| Formula | Symmetry | Case | Theory | Lowest optical phonon at the zone centre (negative if imaginary) [cm⁻¹] |
|---|---|---|---|---|
| MgZnO2 | R-3m | -0.8% uniaxial strain along [1-100] | DFT-PBEsol | 158.9 |
| tetragonal Na<sub>2</sub>Zn | I4/mcm | - | DFT-PBEsol | 57.53 |